gas-phase dissociative ionization e⁻ + Ta(SiMe3)Cl4 → Ta(SiMe3)Cl3 + Cl⁺ + 2 e⁻ by r2SCAN-D4//ωB97X-D3(BJ) (remark: not checked against measurements) → thermochemical threshold E_th(0 K) 17.05 eV